DFT results

[LAK on r²SCAN geometries] amorphous oxide with a metal composition of In:Ga:Zn = 3:1:2, Ga atom (bonded to 4 O at 1.80 to 1.88 Å), defect-free, melt-quenched sample 5 (remark: such values missed their lab check; a learned potential made the glass): ⁷¹Ga quadrupolar coupling constant C_Q = 15.4 MHz
[RPBE//rev-vdW-DF2] reaction Al(Me-amd)* → Al* + Me-amd* on Ru(10-15), Me-amd: N,N'-dimethylacetamidinate (remark: this method puts whole depositions too far uphill): reaction energy with each species adsorbed separately = -0.31 eV
[DFT-r2SCAN] Cu (space group #225), Ni_Cu + O_i defect complex, cell with 108 lattice sites, defect–defect distance 3.15 Å, 3 bridging host atoms, O 6-fold coordinated to Cu (remark: not checked against measurements): binding energy E_b (positive values indicate an attractive interaction) = -0.076 eV
[B2GP-PLYP-D3(BJ)//ωB97X-D3(BJ)] gaseous ReI5, name: rhenium pentaiodide (remark: not checked against measurements): adiabatic electron affinity E_ea = 3.46 eV
[RPBE//rev-vdW-DF2] Al(EtCp) adsorbed on Al/Ir-terminated IrAl(110) (remark: the same calculation in rev-vdW-DF2 missed its lab check on binding energies): harmonic Gibbs free energy of adsorption at 10 Pa and 200 °C = -1.20 eV, harmonic Gibbs free energy of adsorption at 10 Pa and 300 °C = -0.92 eV, harmonic Gibbs free energy of adsorption at 10 Pa and 400 °C = -0.64 eV
[DFT-r2SCAN] titanium carbide TiC (space group #225), mode I cleavage on (110), cleavage across an interplanar gap of 1.53 Å, exposing Ti and C atoms on each side: decohesion stress at 1.4 Å opening without atomic relaxation = 31.3 GPa, decohesion stress at 1.9 Å opening without atomic relaxation = 17.6 GPa, decohesion stress at 2.6 Å opening without atomic relaxation = 7.06 GPa, decohesion stress at 3.6 Å opening without atomic relaxation = 1.81 GPa
[r²SCAN ΔSCF on r²SCAN+rVV10 geometries] bare Mo(110), surface Mo atom (bonded to 10 Mo, and to F and W of the adsorbate; level with the adsorbate-free surface's top heavy atom; one of 2 alike) beside the adsorbed product of the step WF6 → WF5* + F*, coverage 0.89 per nm² (remark: its lab check passed, but had no case like this; the product may have lower forms): Mo 3d5/2 XPS peak position on a Fermi-referenced binding-energy scale calibrated with one measured line = 227.84 eV, Mo 3d5/2 CLS relative to the substrate component = -0.05 eV, initial-state contribution to the Mo 3d5/2 core-level shift relative to the substrate peak = 0.01 eV, Mo 3d5/2 XPS shift due to final-state effects, measured from the substrate's own peak = -0.06 eV
[LAK on r²SCAN+rVV10 geometries] substitutionally doped 2H-MoSe2 (P63/mmc, Ta on Mo, site fraction 12.5%, N_Ta = 2.0×10²¹ cm⁻³), neutral dopants periodically arranged in the layered bulk, cell fixed to the undoped r2SCAN+rVV10 one, spin-orbit interaction omitted (remark: not checked against measurements): VBM energy of the doped crystal relative to the pristine VBM, after alignment at the host cores = 0.190 eV, fraction of spectral weight preserved at the valence band edge = 90 %, Ta character of the VBM = 8.3 %, VB edge exchange splitting (minority spin minus majority spin) = 0.066 eV, doping-induced conduction band edge shift (aligned at the host cores) = 0.099 eV, spectral weight retained by the conduction band edge = 92 %
[LAK on r²SCAN geometries] glassy InGaZnO4, O atom (bonded to 1 In, 1 Ga and 1 Zn; 3.98 Å from the defect) at an O vacancy holding one H (charge -1; as H on metal; the missing O was bonded to 2 In, 1 Ga and 1 Zn; nearest metals Zn at 1.6 Å, Ga at 2.2 Å, In at 2.4 Å, Ga at 3.1 Å and In at 3.3 Å) (remark: such values missed their lab check; a learned potential made the glass; metals trap two of the electrons, and in HSE06 such forms are almost never as stable as charge +1): ¹⁷O quadrupolar coupling constant C_Q = 3.95 MHz
[RPBE on rescaled PBEsol geometries] Pt (space group Fm-3m), free-standing 1.25 nm diameter [100] nanowire, 32 atoms per repeat (remark: not checked against measurements): formation energy per atom relative to the parent bulk crystal at 0 K = 0.542 eV atom⁻¹, surface excess energy based on nominal area at 0 K = 1.74 J m-2
[binary-encounter-Bethe (BEB) theory on Hartree-Fock orbitals with an ωB97M-V threshold] gaseous RuS2, name: ruthenium disulfide (remark: not checked against measurements; its ionization threshold is unsure; Hartree-Fock's electronic state may differ from DFT's; a ground state's spin is unsure): 70 eV total electron ionisation (EI) cross-section = 11.6 Å², 100 eV total electron ionisation (EI) cross-section = 11.1 Å², 200 eV total electron ionisation (EI) cross-section = 8.62 Å², 500 eV total electron ionisation (EI) cross-section = 5.00 Å², 1000 eV total electron ionisation (EI) cross-section = 3.02 Å²
[B2GP-PLYP-D3(BJ)//ωB97X-D3(BJ)] gaseous Si(CH2Ph)F3, name: (benzyl)trifluorosilane (remark: not checked against measurements): IP_vert = 9.12 eV, adiabatic ionisation potential (AIP) = 8.84 eV